Compound & System & Method & Remark & Result \\
\hline
an intermediate of the gas-phase ligand exchange Ir(acac)(cod) + BH3 → IrH(cod) + BH2OC(CH3)(CHC(CH3)(O)) & singlet, with both the old and the new bonds; acac: acetylacetonate, cod: 1,5-cyclooctadiene & ωB97X-D3(BJ) & - & entropy at 298 K and 1 bar relative to the separated reactants -153.5 J/(mol K); Ir-B distance (additional bond between the two reactants) 2.24 Å; Ir-B Mayer bond order (additional bond between the two reactants) 0.26; Ir-H distance (additional bond between the two reactants) 1.87 Å; Ir-H Mayer bond order (additional bond between the two reactants) 0.26; total Hirshfeld charge on the first reactant's atoms 0.16 e \\
loss of one I atom from adsorbed AlClI3 to the Al/Rh-terminated RhAl(110) surface, leaving AlClI2* and I* & - & harmonic transition-state theory on r2SCAN+rVV10//rev-vdW-DF2 & the same calculation in rev-vdW-DF2 missed its lab check on barriers; the saddle is mainly another motion than the bond's breaking; further bonds break past the saddle & log10 of the forward rate constant in s⁻¹ (200 °C) 11.2; log10 of the forward rate constant in s⁻¹ (300 °C) 11.3; log10 of the forward rate constant in s⁻¹ (400 °C) 11.5 \\
t-phase (P42/nmc) HfO2 with La and Ce dopants on 12.5% and 6.25% of the cation sites and compensating vacancies on 3.12% of the O sublattice & zero pressure, one Hf26La4Ce2O62 SQS & HSE06 on r2SCAN+rVV10 geometries & the same calculation in r2SCAN+rVV10 missed its lab check; the polar phase is strongly distorted; the tetragonal cell is distorted, and is tetragonal only on average & energy relative to the polar Pca21 phase -3.7 meV per formula unit \\
amorphous In-Ga-Zn oxide (In:Ga:Zn = 3:2:1) & O atom (neighbours Ga at 1.96 Å (which has 5 O), Ga at 1.97 Å (5 O), In at 2.21 Å (4 O), In at 2.28 Å (6 O); 3.82 Å from the defect) at an O vacancy holding one H (charge 0; as H on metal; the missing O was bonded to 1 In, 1 Ga and 1 Zn; nearest metals Ga at 1.9 Å, In at 2.0 Å, Zn at 2.3 Å, In at 2.8 Å and Ga at 3.0 Å) & HSE06 on r2SCAN geometries & not checked against measurements; a learned potential made the glass; it may ionize in a larger cell; this form is never the stable one in HSE06 & isotropic ¹⁷O hyperfine coupling -68.7 MHz; principal ¹⁷O hyperfine value (smallest in size) -58.3 MHz; principal ¹⁷O hyperfine value (middle in size) -58.4 MHz; principal ¹⁷O hyperfine value (largest in size) -89.5 MHz \\
corundum (Al2O3) & oxygen divacancy (VO–VO), +1 charge state, S = 1/2, near-Ci symmetry & hybrid DFT (HSE06) & - & net spin on all the Al atoms 0.71 electrons; net spin on all the O atoms 0.29 electrons \\
Ge-substituted ZrO2 (monoclinic, P21/c) with a Ge cation fraction of 6.25% & film constrained in plane to the (001) net of the polar phase, biaxially strained by 0%, own lowest-energy orientation, alloy modeled by one Zr30Ge2O64 SQS & r2SCAN+rVV10 & not checked against measurements & shortest edge of the pseudocubic cell 5.042 Å; middle edge of the pseudocubic cell 5.269 Å; longest edge of the pseudocubic cell 5.296 Å \\
a free-standing (111) film of 5 cation layers cut from cubic P-43m ZrO2 & at -3% biaxial strain, bare, held to its symmetry & r2SCAN on r2SCAN+rVV10 geometries & not checked against measurements; keeps its phase only while its symmetry is held & surface energy (mean of both faces, relative to the equally strained crystal) 0.91 J/m²; energy relative to the bulk monoclinic (P21/c) phase without strain 408.4 meV per cation; vacuum level at the polarization's positive face minus that at its negative face -0.50 eV \\
aqueous conversion of [Ti(NH2O)(OH)3(H2O)] (roughly octahedral, singlet, ligand bound by 1 O on N and 1 amine N) to [Ti(NH2O)(OH)3(H2O)2] (pentagonal bipyramidal, singlet, ligand bound by 1 O on N and 1 amine N) & balanced by liquid water; ligand, in any protonation state: hydroxylamine & r2SCAN-D4/SMD//B3LYP-D4 with no outer waters & not checked against measurements & standard Gibbs energy change at 25 °C 15.0 kJ/mol \\